Calculations on ScCu4In (F-43m, cubic) (geometry optimized at the r²SCAN level) with LAK + Boltzmann transport with a constant mean free path (remark: the same calculation in r2SCAN missed its lab check; the mean Hall coefficient's sign depends on the scattering that is assumed) yield an ordinary R_H (295 K, B → 0) of 16.8 ×10⁻¹⁰ m³/C. With ωB97M-V/SMD//B3LYP-D4, we obtain for the intermediate in the aqueous cleavage of the Si-O bond of Si(OH)3-OH by H2F3⁻ (3 further explicit waters, etchant at 1 mol/L, associative path; at this point: adduct) a Si-O WBO (bond to leaving group) of 0.39, an IAO charge on the central Si atom of 1.92 e, an IAO charge on the leaving O of -0.73 e and a Wiberg index of the Si–F bond just formed of 0.51. With TASK, we obtain for O vacancy near the amorphous SiO2/amorphous InGaZnO4 interface (6.4 Å deep in a-InGaZnO4, measured from interface 1) (remark: one site in one model; the glass itself may hold the carrier; a nearby site is lower; a lower state of another sort isn't counted; a lower structure may be missing; the same calculation in HSE06 missed its lab check) a (+2/0) charge transition level above the a-InGaZnO4 VBM of 1.89 eV. With rev-vdW-DF2, we obtain for I_N defect in a freestanding h-BN monolayer (remark: the conduction band edge is a weakly bound state; such values missed their lab check) a (+1/+2) thermodynamic transition level below the conduction band edge of 5.59 eV, a (0/+1) thermodynamic transition level below the conduction band edge of 4.77 eV and a (-1/0) thermodynamic transition level below the conduction band edge of 0.06 eV. Calculations on HfNiP (Pnma, orthorhombic) (r2SCAN-relaxed structure, b < a < c) with HSE06 + Boltzmann transport with a constant mean free path (remark: the same calculation in r2SCAN missed its lab check; a component's sign depends on the scattering that is assumed) yield a 295 K ordinary Hall coeff. (low field, B along a, − for electrons, + for holes) of 1.76 ×10⁻¹⁰ m³/C, an ordinary low-field Hall coefficient R_H for B ∥ b at 295 K (negative for electrons) of 2.08 ×10⁻¹⁰ m³/C, an ordinary weak-field Hall coefficient at 295 K with the field along the c axis (negative for electron-like carriers) of 5.22 ×10⁻¹⁰ m³/C and an orientationally averaged weak-field ordinary Hall coefficient at 295 K of 3.02 ×10⁻¹⁰ m³/C. Calculations on a shorted ferroelectric capacitor with P4mm KNbO3(001) meeting the terminal Ir plane of IrAl(001) at both interfaces (single-domain NbO2-terminated slab, 17 cation layers thick, CsCl-type IrAl constrained to the slab's in-plane lattice, abrupt contacts) with RPBE on r2SCAN+rVV10 geometries (remark: the same calculation in HSE06 missed its lab check; the electrode is strained by up to 6.1%; sensitive to the k-mesh; carriers spilled into the film in r2SCAN+rVV10, so barriers and fields reflect a pinned band edge, not the interface) yield an electron Schottky barrier height with polarization pointing away from the interface of 0.06 eV, an electron barrier height for polarization directed toward the interface of -0.52 eV, a hole Schottky barrier height with polarization pointing away from the interface of 1.58 eV and a depth of the valence-band maximum below the electrode Fermi level (P toward the interface) of 2.16 eV. Calculations on the homogeneous gas reaction AlF3 + CH3 → AlF2 + CH3F (abstraction route) with PBE0-D3(BJ)//ωB97X-D3(BJ) (remark: the same calculation in ωB97M-V missed its lab check on activation energies) yield a ΔH‡ (298 K, doublet path, vs. separated reactants) of 176.4 kJ mol⁻¹. Calculations on electron-impact ion-pair formation from gas-phase GeF3(NH2) giving GeF2(NH2)⁺ and F⁻ with PBE0-D3(BJ)//ωB97X-D3(BJ) (remark: not checked against measurements) yield a thermochemical onset at 0 K of 10.48 eV. With DFT (r2SCAN), we obtain for wurtzite GaN with Li on 4.17% of the cation sites and Nb on 4.17% of the cation sites (stress-free, one quasi-random Ga44Li2Nb2N48 cell) (remark: not checked against measurements) a unit-cell edge length a of 3.200 Å and a c-axis length of 5.189 Å. With PBEsol (partly with r2SCAN force constants) + T-matrix and Boltzmann transport, we obtain for interstitial B in wurtzite AlN (P63mc) (charge +1, no free-carrier scattering, 1e20 defects/cm³, 300 K, relaxation-time approximation) (remark: the same calculation in r2SCAN missed its lab check on dopants that give free carriers; the defect's scattering is probably a little low) a 50% accumulation frequency of the lattice thermal conductivity of 3.1 THz and a phonon mean free path at 50% cumulative thermal conductivity of 450 nm. With DFT (r2SCAN), we obtain for Ge on Si's site next to Sn on Si's site in alpha-quartz SiO2 (P3221) (charge 0) (remark: such values missed their lab check) an initial-state O 1s core-level binding energy shift relative to the pristine crystal for an atom 0.8 Å from the defect center of 0.33 eV, an initial-state O 1s core-level binding energy shift relative to the pristine crystal for an atom 2.3 Å from the defect center of 0.29 eV, an initial-state O 1s core-level binding energy shift relative to the pristine crystal for an atom 2.5 Å from the defect center of 0.05 eV, an initial-state O 1s core-level binding energy shift relative to the pristine crystal for an atom 2.8 Å from the defect center of 0.20 eV, an initial-state O 1s ΔBE referenced to the defect-free host (1 atom, distance to defect center 3.0 Å, algebraic minimum over 2 nonequivalent sites at that distance) of 0.01 eV and an O 1s BE shift vs. defect-free bulk in the initial-state approximation (single atom 3.0 Å from the defect centre, higher-valued of 2 environments at this distance) of 0.22 eV. Calculations on an ordered monolayer of the thiol C12H10S (R-SH → RS* + ½ H2, R = biphenyl-4-yl) on pristine Cu(100) with optB88-vdW on rev-vdW-DF2 geometries (remark: not checked against measurements; without the metal adatoms that real thiolates bind; a small difference, which magnifies errors) yield a ΔE_rxn per additional molecule for a coverage change from 3.94 to 4.51 nm⁻² (exothermic if negative) of -2.5 eV and a ΔE_rxn per additional molecule for a coverage change from 4.51 to 5.26 nm⁻² (exothermic if negative) of -1.1 eV.